crystal & space group & system & functional & result \\
\hline
Au2Cu2InSn intermetallic & I4mm & applied [110]–[001] shear of +3.38% & PBE+D3(BJ) & density of states within about 0.2 eV of the Fermi energy 0.307 states/eV per atom \\
titanium molybdenum carbide (TiMoC) & P3m1 & - & PBEsol & density of states within about 0.2 eV of the Fermi energy 0.639 states/eV per atom; average band velocity magnitude at E_F 2.082 10⁵ m/s \\